Within r2SCAN+U, the tungsten oxide W₂O₅ (P2/m) is found to have a magnetic moment of 0.00 μB per atom. ZnFe₄SiO₈ (Imm2) was studied in r2SCAN+U, where its magnetic moment equals 0.00 μB per atom. Within r2SCAN+U, the hafnium titanium oxide HfTi₂O₅ (C2/c) (remark: the magnetic order is undecided) is found to have a magnetic moment of 0.25 μB per atom. MoRu₂Cu intermetallic (Cmcm) was studied in r2SCAN (remark: the magnetic order is undecided), where its magnetic moment equals 0.14 μB per atom. Within r2SCAN, Ca12La3SmO14 (P4mm) (remark: 4f moments left out) is found to have a magnetic moment of 0.04 μB per atom. Within r2SCAN+rVV10, SnIr2O7 (Cmc21) is found to have a magnetic moment of 0.00 μB per atom. the bismuth iridium oxide Bi₆IrO₁₂ (P1̄) was studied in r2SCAN, where its magnetic moment equals 0.00 μB per atom. MgScAlHfO₆ (R3) was studied in r2SCAN, where its magnetic moment equals 0.00 μB per atom. Within r2SCAN, Ba2Sr2BeO5 (P21/m) is found to have a magnetic moment of 0.00 μB per atom. NiPd₆Cu₇ intermetallic (R3̄) was studied in r2SCAN (remark: the magnetic order is undecided), where its magnetic moment equals 0.07 μB per atom. the manganese ruthenium silicide MnRu₃Si₄ (Im3̄m) was studied in r2SCAN, where its magnetic moment equals 0.00 μB per atom. Cu₂P₂O₇ (Cmcm) was studied in r2SCAN+rVV10, where its magnetic moment equals 0.00 μB per atom.